First-principles data

[PET-OMAD-S (machine-learned potential)] YCuSe2 (yttrium copper selenide) in No. 12: G_Hill = 25.75 GPa, Hill-averaged Young's modulus = 66.73 GPa, ν_VRH = 0.296, aggregate compressional wave velocity VP = 3.916 km/s, transverse acoustic velocity vT in polycrystalline form = 2.108 km/s, elastic Debye temperature θD = 249.2 K
[r2SCAN+rVV10] Y2ScN2 in Cm: mean atomic volume = 16.9 Å³ per atom
[HISS] CoZnSn2O6 (cobalt zinc tin oxide) in No. 146: total magnetic moment per atom = 0.30 μB per atom
[DFT-PBEsol] intermetallic ZnAl3 in No. 187: elastic stiffness constant C13 = 52.81 GPa, elastic stiffness constant C33 = 126.8 GPa, elastic stiffness constant C44 = 10.25 GPa, Drude plasma energy ħω_p averaged over directions = 10.73 eV, unscreened plasma energy in the basal plane = 10.73 eV, bare c-axis plasma frequency ωp,c = 10.74 eV
[DFT-HSE06] InGa4N2As3 in No. 160, 1.5 GPa: calculated bandgap energy = 0.00 eV
[DFT-PBEsol] RbGaPH in No. 156: calculated minimum direct energy gap = 1.600 eV
[PET-OMAD-S (machine-learned potential)] Sn3NO4F3 in No. 146, 5 GPa: mean atomic volume = 14.1 Å³ per atom
[PET-OMAD-S (machine-learned potential)] ordered In0.2Ga0.6Al0.2Sb in No. 160: min. optical phonon freq. at Γ (imag. as negative) = 28.27 cm⁻¹, orientation-averaged phonon thermal conductivity at 300 K = 10.88 W/m·K, in-plane (⊥ c) lattice thermal conductivity at 300 K = 12.51 W/m·K, direction-averaged lattice contribution to the thermal conductivity at 300 K with every element isotopically pure = 11.01 W/m·K
[SevenNet-l3i5 (machine-learned potential)] K3O4F in No. 139: min. optical phonon freq. at Γ (imag. as negative) = 34.49 cm⁻¹
[revPBE0] K2NaInF6 in I4/m: mean atomic volume = 16.7 Å³ per atom
[DFT-PBEsol] intermetallic MgCuGa in No. 189: formation energy from the elements = -0.16 eV per atom
[DFT-PBEsol] CdZn2Se3 (cadmium zinc selenide) in No. 156, 3 GPa: min. optical phonon freq. at Γ (imag. as negative) = 31.65 cm⁻¹
[DFT-r2SCAN] Al3PAs2 in No. 44, 8 GPa: mean atomic volume = 20.3 Å³ per atom
[DFT-r2SCAN] Cs2SrRuO6 (cesium strontium ruthenium oxide) in No. 225: crystal density = 5.462 g/cc, average nearest-neighbour interatomic distance = 2.174 angstrom, cell parameter a = 8.748 angstrom, mean distance d_avg of the 6 nearest atoms from the Ru site = 1.858 angstrom
[DFT-PBEsol] ordered Ta1.5Nb2.5Pt in No. 38, +3.6% shear deformation between [010] and [100]: average DOS within approximately ±0.2 eV of the Fermi level = 1.060 states/eV per atom, E(ε) − E(0) = 4.915 meV per atom, shearing stress (τ) = 2.768 GPa
[HISS] CrCu3Te3Se in R3m: average DOS within approximately ±0.4 eV of the Fermi level = 0.358 states/eV per atom, spin polarisation in the vicinity of the Fermi level = 35.90 %, max. atomic spin moment ms = 3.198 μB, enthalpy of mixing ΔH_mix from the P-43m end members CrCu3Se4 and CrCu3Te4 = 1.66 meV per atom
[DD-r2SCANH] NaCd2GaSe4 (sodium cadmium gallium selenide) in No. 82: calculated bandgap energy = 2.40 eV
[DFT-r2SCAN] Ga2Al2N3As in Cm: cell parameter a = 12.36 angstrom, unit-cell parameter b = 3.350 angstrom, c = 5.819 angstrom, crystal density = 4.770 g/cc, average nearest-neighbour interatomic distance = 1.983 angstrom, interaxial angle β in the conventional cell = 116.2 degrees
[SOGGA] PbCr2O6 (lead chromium oxide) in No. 162: average DOS within approximately ±0.2 eV of the Fermi level = 0.479 states/eV per atom, spin polarisation in the vicinity of the Fermi level = 92.64 %, max. atomic spin moment ms = 1.239 μB
[MACE-MPA-0+D3(BJ) (machine-learned potential)] ordered Ta0.75Nb0.25CoGe in No. 215, +1% [110] uniaxial strain, lateral dimensions fixed (remark: without LO-TO splitting): highest optical phonon frequency at Γ = 254 cm⁻¹
[PET-OMAD-S (machine-learned potential)] YSn3As4 in Pm-3m: transverse acoustic velocity vT in polycrystalline form = 2.037 km/s, elastic Debye temperature θD = 236.7 K
[GAM] TaPb2CGe2 in No. 119: mean atomic volume = 24.8 Å³ per atom
[DD-PBE0] Tl2SrPbBr6 (thallium strontium lead bromide) in No. 146: calculated bandgap energy = 5.16 eV
[DFT-PBEsol] Sc2SnP (scandium tin phosphide) in No. 166: average DOS within approximately ±0.2 eV of the Fermi level = 0.357 states/eV per atom, Fermi-surface average of vF = 5.040 10⁵ m/s, G_Hill = 43.29 GPa, Hill-averaged Young's modulus = 110.2 GPa, elastic stiffness constant C11 = 134.6 GPa, elastic stiffness constant C12 = 45.94 GPa